Computed values

bixbyite In2O3 [Ia-3], interstitial Mg, charge +2, no free-carrier scattering, 1e20 defects/cm³; r2SCAN + T-matrix and Boltzmann transport (remark: this method missed its lab check on dopants that give free carriers; the defect's scattering is probably a little low); ⟨τ_ph-def⁻¹⟩ at 0.5 THz 0.021 ns⁻¹; ⟨τ_ph-def⁻¹⟩ at 1 THz 0.43 ns⁻¹; ⟨τ_ph-def⁻¹⟩ at 1.5 THz 3.1 ns⁻¹; ⟨τ_ph-def⁻¹⟩ at 2 THz 14 ns⁻¹; ⟨τ_ph-def⁻¹⟩ at 3 THz 99 ns⁻¹; ⟨τ_ph-def⁻¹⟩ at 4 THz 110 ns⁻¹
N2H4 adsorbed on fluorinated monoclinic HfO2(001), with 7.6 bridging F per nm², coverage 0.95 per nm², intact; r2SCAN+rVV10 (remark: not checked against measurements; one of several forms of this termination; the surface is metastable, as it has a lower form); adsorption energy, negative when adsorption is favourable -2.18 eV
gaseous Mo(C9H14Si)2 (C9H14Si has SMILES C[Si](C)(C)c1ccccc1), from the crystal with space group P212121, 4 formula units per primitive cell, hypothetical packing copied from the Cr analogue; r2SCAN on an unrelaxed geometry taken from a crystal; energy of the S = 1 state relative to the S = 0 state 151 kJ/mol
gaseous W(NH2), name: amidotungsten; ωB97M-V//ωB97X-D3(BJ); W 6s contribution to the orbital occupied by the extra electron at the optimized anion geometry 77 %; W 5d contribution to the orbital occupied by the extra electron at the optimized anion geometry 7 %; proportion of the added electron's orbital lying outside the occupied shells of the free atoms at the optimized anion geometry 14 %; r.m.s. radius of the attached electron's orbital in the geometry-optimised anion 2.5 angstrom
unsupported 8-cation-layer (011) slab cleaved from ferroelectric o-ZrO₂ (Pca21), polar axis c, with 2 × (OH⁻ added on the positive face and H⁺ added on the negative face) per 38 Å² cell; r2SCAN+rVV10 (remark: not checked against measurements; includes the effect of the field from its faces' net charge); excess normal force per unit width per face along the 5.27 Å cell edge (positive in tension) -1.56 N/m; excess stress per surface transverse to the 5.27 Å cell edge (positive values tensile) 3.50 N/m; absolute excess shear stress per surface along the 5.27 Å lattice vector 0.18 N/m
MoPt2-type VNi₂, (001) top surface, current in that plane and perpendicular to [100], single crystal with fully diffuse surfaces; r2SCAN + a Boltzmann size-effect model (remark: not checked against measurements; its bulk resistivity comes from a calculation that missed its lab check); resistivity at 295 K for a film thickness of 5 nm 19.2 micro-ohm cm; resistivity at 295 K for a film thickness of 10 nm 16.4 micro-ohm cm; resistivity at 295 K for a film thickness of 20 nm 15.0 micro-ohm cm
α-silicon nitride, interstitial aluminum atom (Alᵢ); r2SCAN meta-GGA; Bader charge of the Al atom in charge state +3 2.48 e; Bader charge of the Al atom in charge state +2 1.75 e; Bader charge of the Al atom in charge state -2 2.52 e; Bader charge of the Al atom in charge state -3 2.52 e
bare Pt(111), one impact of a neutral 14.3 eV Xe atom, incident at 45° from the normal, on a line that passes 1.61 Å from Pt at the top and 1.20 Å from Pt at the top, slab at 0 K, depths below the host's highest atom, negative above it; r2SCAN molecular dynamics (remark: one trajectory, not a mean); depth of the projectile at t = 1.3 fs -4.26 angstrom; depth of the projectile at t = 16.5 fs -3.77 angstrom; depth of the projectile at t = 30.6 fs -3.30 angstrom; depth of the projectile at t = 44.7 fs -2.84 angstrom; depth of the projectile at t = 59 fs -2.39 angstrom; depth of the projectile at t = 73.9 fs -1.97 angstrom
hexagonal boron nitride, tungsten at the boron position (W_B), in the growth that favours it most, with chemical potentials relative to the elements of 0 eV for W and -1.75 eV for B; r2SCAN+rVV10 with HSE06 band edges (remark: not converged with the cell's size; not checked against measurements); E_form at the VBM (q = +1) 3.12 eV; E_form at the VBM (q = 0) 6.18 eV; E_form at the VBM (q = -1) 9.96 eV; E_form at the VBM (q = -2) 15.40 eV; formation energy with the Fermi level at midgap 5.88 eV
gaseous Al(OiPr)3, name: triisopropoxoaluminium; PBE0-D3(BJ)//ωB97X-D3(BJ) (remark: not checked against measurements); IE_v 9.33 eV; adiabatic ionisation energy 8.93 eV; EA_adiab 0.25 eV; vertical electron detachment energy of the anion 1.58 eV
CH₃C(CH)NH* dissociation to CH₃C(CH)N* + H* on the NiAl(110) surface exposing both Al and Ni; RPBE//rev-vdW-DF2 (remark: not checked against measurements); ΔE of reaction with adsorbates at infinite separation 0.46 eV
MoF₆···(CH₃)₂NNH₂ reactant complex on the gas-phase protonolysis pathway to Mo(CH₃N(CH₃)NH)F₅ + HF, singlet; PBE0-D3(BJ)//ωB97X-D3(BJ) (remark: not checked against measurements); enthalpy minus the summed enthalpies of the isolated reactants, all at 298 K -60.4 kJ mol⁻¹
sinoite (disilicon dinitride oxide), copper at the silicon position (Cu_Si); DD-RSH-CAM (remark: less sure for a partly filled d or f shell; the host's gap may be too wide; this method missed its lab check); (+1/0) donor level above the valence band 1.59 eV; (+1/0) donor level below the conduction band 6.52 eV; (0/-1) acceptor level above the valence band 2.63 eV; (0/-1) acceptor level below the conduction band 5.48 eV; (-1/-2) double acceptor level above the valence band 3.03 eV; (-1/-2) double acceptor level below the conduction band 5.08 eV
wz-ZnO with a cation-site Sr concentration of 25%, stress-free, one quasi-random Zn36Sr12O48 cell, single domain; DFT (PBEsol) (remark: the same calculation in r2SCAN+rVV10 missed its lab check); effective thin-film piezoelectric constant d33,f, clamped in plane, along c 10.17 pm/V
gas-phase oxidative addition MoCp(CO)(NO) + SiH2Cl2 → Mo(SiH2Cl)CpCl(CO)(NO); PBE0-D3(BJ)//ωB97X-D3(BJ) (ωB97X-V for some structures) (remark: the same calculation in ωB97M-V missed its lab check on transition metals' reaction enthalpies); heat of reaction ΔH at 298 K -120.2 kJ mol⁻¹
gaseous In(OMe), name: methoxoindium; ωB97M-V//ωB97X-D3(BJ); proportion of O 2p character in the vertically ionised molecular orbital 54 %; proportion of In 5s character in the vertically ionised molecular orbital 23 %; proportion of H 1s character in the vertically ionised molecular orbital 9 %; proportion of In 5p character in the vertically ionised molecular orbital 8 %; root-mean-square orbital radius r_rms of the electron removed by vertical ionization 1.9 angstrom
the gas-phase dissociation TiCl(OMe)2 → Ti(OMe)2 + Cl; ωB97M-V//ωB97X-D3(BJ) (remark: not checked against measurements); bond strength (BDE, 0 K) 4.90 eV
an isolated pair of neutral Rb and Sr atoms, lowest electronic state found, spin-unrestricted; scalar-relativistic r2SCAN; expectation value of the total spin-squared operator S² at r = 3.5 Å 0.79; expectation value of the total spin-squared operator S² at r = 3.75 Å 0.79; expectation value of the total spin-squared operator S² at r = 4 Å 0.79
MoCl₅(OH) → MoCl₅ + OH (gas phase); ωB97M-V//ωB97X-D3(BJ) (remark: not checked against measurements); bond strength (BDE, 0 K) 1.70 eV
L10 TiAl(111) with one adsorbed N atom per cell, 111 Å² surface cell; r2SCAN + Boltzmann transport (remark: this method missed its lab check on pure metals); degree of diffuse electron scattering, 1 - p (0 when purely specular) 0.880; resistivity size-effect coefficient per surface, Δρ × t, thick-film limit, average over current directions 16.05 μΩ cm nm; thickness-normalized surface resistivity contribution, Δρ·t per surface, thick film, [11̄0] current direction 12.48 μΩ cm nm; thickness-normalized surface resistivity contribution, Δρ·t per surface, thick film, [112̄] current direction 19.62 μΩ cm nm; σ_diff per defect 6.0 Å²; increase in ρt over the clean surface, normalized to 1 defect per nm² 1.09 μΩ cm nm
initially bare anatase TiO2(101), after replacing 2.6 O per nm² by S, reaction O(surface) + 1/2 S2(g) → S(surface) + 1/2 O2(g), 1.16 nm² cell; r2SCAN+rVV10 (remark: not checked against measurements); average reaction energy from zero to this coverage 1.86 eV
aqueous oxidation of the Si-Si bond of Si(OH)3-SiH3 (a cluster model of silicon) by H2O2 with F⁻, 3 further explicit waters, etchant at 1 mol/L, its parts already together, an alternative to the lowest path found, multistep oxidation; ωB97M-V/C-PCM//B3LYP-D4 (remark: this method missed its lab check); free energy of activation ΔG_act (25 °C, max. rise from reactants or any prior minimum) 75.6 kJ mol⁻¹
diamond-cubic germanium [Fd3̄m], antimony–vacancy pair (E center) (v_Ge–Sb_Ge), net spin 1 μB at charge -2 and 0 μB at charge -3; DD-r2SCAN (remark: less sure for a partly filled level; depends on the cell's size; such barriers missed their lab check, and real ones can be far lower); classical activation energy for electron capture at charge -2, from the CC diagram 0.06 eV; Marcus electron-capture barrier, q = -2 0.08 eV; Marcus-theory energy barrier to hole capture, initial charge -3 1.46 eV
Si(100)-(2×1), with one OH and one H on each dimer, and every OH on the same side of the row, Hf atom (in Cl2Hf; bonded to 2 Cl, and to 2 O of the surface) of the adsorbed product of the step O-H* + O-HfCl3* → (O)2HfCl2* + HCl (earlier: HfCl4 binds at O-H and loses Cl as HCl), coverage 0.85 per nm²; PBEsol ΔSCF on r2SCAN+rVV10 geometries (remark: not checked against measurements; the product may have lower forms; less sure, as electrons probably drifted into a level that the hole pulls down; less sure for a transition metal in a compound); Hf 4f7/2 chemical shift referenced to the hafnium atom bonded to 4 Cl in the free HfCl₄ molecule -2.74 eV
orthorhombic Pca2_1 HfO₂:Sc (6.25% of cation sites) with compensating vacancies on 1.56% and additional uncompensated vacancies on 1.56% of the O sites, stress-free, one quasi-random Hf30Sc2O62 cell; r2SCAN+rVV10; volume/cation 33.03 Å³; average polar distortion amplitude per anion, measured from the fluorite positions 0.276 angstrom
amorphous In-Ga-Zn-O (In:Ga:Zn = 5:1:6), O atom (bonded to 2 In and 2 Zn; 3.15 Å from the defect) at interstitial H (charge -1; as H on metal; nearest metals Zn at 1.9 Å, In at 2.0 Å, In at 2.2 Å, Zn at 3.2 Å and Ga at 3.3 Å); r2SCAN meta-GGA (remark: not checked against measurements; a learned potential made the glass; usually not the lowest form at this charge; without the cell's charged background, about 0.2 eV higher per unit of positive charge; with the core hole its sign may differ); O 1s binding energy shift without final-state effects, relative to the O average in the defect-free film 0.25 eV; O 1s BE shift (initial state only, same atom, defective minus pristine) 0.05 eV
polar orthorhombic (Pca21) HfO₂ with Mg on 6.25% of the cation sites and Ta on 12.5% of the cation sites, stress-free, one quasi-random Hf26Ta4Mg2O64 cell; DFT-LDA (remark: not checked against measurements); mean electronic dielectric constant 5.22
4H-silicon carbide, phosphorus at the silicon position (P_Si), in its lowest form at each charge; HSE06 hybrid DFT (remark: not checked against measurements); defect relaxation volume in charge state +1 at E_F = E_VBM -2.6 Å³; charge-state +1 relaxation volume, Fermi level pinned to the conduction band edge -2.3 Å³; sensitivity of the defect formation energy to biaxial tensile strain in the (001) plane, charge state +1, electron chemical potential at the VBM 35 meV/%; slope of defect formation energy vs. tensile strain, uniaxial stress along [100], charge +1, Fermi level at the valence band edge 14 meV/%
an isolated pair of neutral As and Tl atoms, lowest electronic state found, spin-unrestricted; scalar-relativistic r2SCAN; net number of unpaired spins at a separation of 0.9 Å 0.00; net number of unpaired spins at a separation of 1 Å 0.00; net number of unpaired spins at a separation of 1.1 Å 0.00; net number of unpaired spins at a separation of 1.2 Å 0.00; net number of unpaired spins at a separation of 1.3 Å 0.00; net number of unpaired spins at a separation of 1.4 Å 0.00
wz-ZnO with a cation-site Be concentration of 8.33%, stress-free, one quasi-random Zn44Be4O48 cell, lowest unconstrained path found for polarization reversal in 48 formula units; r2SCAN meta-GGA (remark: not checked against measurements); energy barrier to polarisation reversal, ΔE_b 57.2 meV per formula unit
Al₂O₃/Ge(001), O atom (bonded to 3 Al at 1.75 to 2.17 Å; 5.4 Å into the amorphous Al2O3 from the interface) in a stack; r2SCAN ΔSCF on HSE06 geometries (remark: atoms' shifts narrowly missed their lab check; one small model of the interface); E_B − ⟨E_B⟩ for O 1s (average taken inside the amorphous Al₂O₃) -0.53 eV
amorphous In-Ga-Zn-O (In:Ga:Zn = 1:2:1), O atom (neighbours Ga at 1.82 Å (which has 4 O), In at 2.06 Å (4 O), In at 2.24 Å (5 O); 3.21 Å from the defect) at an O vacancy (charge +2; the missing O was bonded to 2 Ga and 1 Zn; nearest metals Zn at 2.1 Å, Ga at 2.7 Å, Ga at 2.9 Å, Ga at 3.3 Å and Ga at 3.3 Å), 1 eV broadening, energy scale calibrated to ZnO's measured peak; LAK with a full core hole on r2SCAN geometries (remark: such values missed their lab check; a learned potential made the glass; includes a lasting rearrangement of the glass); oxygen K-edge XAS onset (0.25 Mb cross-section threshold) 531.40 eV; center of gravity of the O K-edge absorption from 528 to 548 eV 538.44 eV; location of the 1st of 2 maxima in the O K-edge absorption cross-section 532.7 eV; O K-edge absorption peak energy (2nd of 2 peaks) 537.1 eV